Within DFT-HSE06, a neutral K-on-Rb antisite (site 2 of 2) in Rb4KF5 (Immm) (30-atom cell) is found to have a calculated width of the largest electronic gap close to EF of 7.579 eV and a calculated energy separation between the highest filled and lowest empty states of 7.579 eV.
Within rMS-RPBEl, a Bi(Te) center in TaK3SeTe3 (R3m) (1/12 substitution) is found to have a calculated width of the largest electronic gap close to EF of 0.868 eV and a calculated energy separation between the highest filled and lowest empty states of 0.200 eV.
Within DFT-HSE06, a N(O) center (site 6 of 6) in MnI2O6 (P2_1) (8.33% N doping) (remark: not the ground state; doubtful) is found to have a calculated width of the largest electronic gap close to EF of 1.745 eV.
Within DSH, a neutral V(S) center (site 3 of 3) in Zn7S5Se2 (Imm2) (28 atoms/cell) is found to have a calculated width of the largest electronic gap close to EF of 3.018 eV and a calculated energy separation between the highest filled and lowest empty states of 3.018 eV.